## Au2F11HMg (P21/c, no. 14)
r²SCAN+rVV10 results
layer electron affinity: 7.34 eV
layer thickness between outermost nuclei: 9.01 Å
layer spacing in the crystal: 7.67 Å
shortest contact between layers: 1.43 Å

## romarchite (tin monoxide), In–vacancy defect pair (In_{Sn}–V_{Sn})
HSE06 hybrid DFT results
transition level above valence band (-1/-3): 0.28 eV
transition level below conduction band (-1/-3): 0.34 eV

## Ba3AlF9 (Pnma), interstitial F
r²SCAN with HSE06 band edges results
unpaired electrons (charge +1): 0.00
unpaired electrons (charge 0): 1
unpaired electrons (charge -1): 0.00

## KCa4(BO3)3 (Ama2)
r²SCAN with HSE06 band edges results
remark: only lower bounds
p type limit above valence band: 1.05 eV
n type limit below conduction band: 1.74 eV

## Li5NBr2 (Immm), (011) surface, ending in LiBr over Li, from the bulk band edges
r2SCAN meta-GGA results
ionization energy: 4.04 eV

## (10-10)-oriented actinium chloride surface (P63/m, no. 176), Cl-terminated, with Cl and Ac beneath
r²SCAN+rVV10 results
filled surface states above valence top: 0.17 eV
tensile surface stress averaged over directions: 0.5 N/m

## ordered Mg0.25Hg0.5Cd0.25Te (I-42m, no. 121), Al incorporated on the Mg sublattice (Al_{Mg})
HSE06 hybrid DFT results
transition level above valence band (+1/0): 1.11 eV
transition level below conduction band (+1/0): 0.00 eV

## ordered Cs0.4Rb0.6Br (C2/m, no. 12)
r²SCAN+rVV10 with HSE06 band edges results
remark: only lower bounds
p type limit above valence band: 0.85 eV

## SrCuAs (P63/mmc), (0001) surface, ending in half a plane of Sr over CuAs, from the bulk band edges
HSE06 hybrid DFT results
remark: The ionisation energy lies outside the usual range, so it may be wrong
ionization energy: 1.57 eV

## sodium hexachloroniobate (P21/c, no. 14), neutral Cl vacancy (V_{Cl}), Wyckoff position 4e at (0.11, 0.75, 0.0), Cl-rich limit
r²SCAN+rVV10 results
defect formation energy: 2.44 eV

## anorthite (CAS2) (P-1, no. 2), N incorporated on the O sublattice (N_{O}), crystallographic site 2i, (x, y, z) = (0.01, 0.07, 0.33)
r²SCAN with HSE06 band edges results
unpaired electrons (charge +3): 0.00
unpaired electrons (charge +1): 0.00
unpaired electrons (charge 0): 1
unpaired electrons (charge -1): 0.00

## (101)-oriented chalcopyrite CdSb2Sn surface, Sb-terminated, with Cd, Sb and Sn beneath and, on the other side, Cd-terminated, with Sb and Sn beneath
r²SCAN+rVV10 results
mean surface energy: 0.62 J/m²
mean tensile surface stress averaged over directions: 1.1 N/m

## (11-20)-oriented Be3F9KZn surface (P-6c2, no. 188), F-terminated, with a half layer of Be2F4, F, Be and 4 F beneath, from the bulk band edges
HSE06 hybrid DFT results
ionization energy: 11.84 eV

## P0.25Cu1.75O (Pn-3m, no. 224), random-alloy phase
r2SCAN meta-GGA results
remark: The cell didn't keep the structure that is given, since its atoms moved up to 1.4 Å from their sites, so its values are those of a distorted form
volume: 12.7 Å³/atom

## calcium magnesium nitride (P-3m1, no. 164), N self-interstitial (N_{i})
r²SCAN with HSE06 band edges results
emission width at 300 K (electron capture at charge +1): 0.76 eV

## Ca2MgWO6 (P21/c), Li on Ca's site
DD-RSH-CAM results
transition level above valence band (+1/0): 1.86 eV
transition level below conduction band (+1/0): 4.29 eV
transition level above valence band (0/-1): 2.20 eV
transition level below conduction band (0/-1): 3.95 eV

## (100)-oriented cesium selenocyanate surface (Pnma, no. 62), Se-terminated, with C (out of CsC), N, Cs (out of CsC) and Se beneath, from the bulk band edges
HSE06 hybrid DFT results
electron affinity: 2.27 eV

## SnSb0.767Te0.233 (Fm-3m, no. 225), random-alloy phase
r²SCAN+rVV10 results
remark: The cell didn't keep the structure that is given, since the atoms of one kind of site moved 0.16 Å together and it was strained by 5%, so its values are those of a distorted form
volume: 29.9 Å³/atom

## Se2TeY2 (Immm, no. 71), Se vacancy (V_{Se})
DD-RSH-CAM results
remark: further charges may be stable
transition level above valence band (+2/+1): 1.55 eV
transition level below conduction band (+2/+1): 0.87 eV
transition level above valence band (+1/0): 2.03 eV
transition level below conduction band (+1/0): 0.38 eV

## (110)-oriented Ni9O10Zn surface (P-1, no. 2), ZnNi4O5-terminated, with Ni5O5 beneath, from the bulk band edges
r²SCAN+U results
electron affinity: 2.00 eV

## BaY4Si5O17 (P21/m), O vacancy, site 2a at 0 0 0, in the growth that favours it most
r²SCAN with HSE06 band edges results
remark: further charges may be stable
formation energy with Fermi level at valence band top (charge +2): -6.70 eV
formation energy with Fermi level at valence band top (charge 0): 1.11 eV

## S4Sc2Zn thiospinel, antisite Zn on the S sublattice (Zn_{S}), at the allowed chemical potentials that minimize its formation energy
r²SCAN with HSE06 band edges results
formation energy with Fermi level in mid gap: 0.80 eV

## Al2Cs3Sb3 (P21/m, no. 11), Cr incorporated on the Al sublattice (Cr_{Al}), at the allowed chemical potentials that minimize its formation energy
r²SCAN+rVV10 with HSE06 band edges results
remark: further charges may be stable
formation energy with Fermi level in mid gap: 0.64 eV

## K4ZnAs2 (R-3m), Zn vacancy
r²SCAN+rVV10 with HSE06 band edges results
zero phonon line (hole capture at charge 0): 0.79 eV
relaxation energy (hole capture at charge 0): 0.51 eV
mean phonon energy (hole capture at charge 0): 16 meV
lower bound on the Huang Rhys factor (hole capture at charge 0): 31.9
classical barrier to nonradiative capture (hole capture at charge 0): 0.04 eV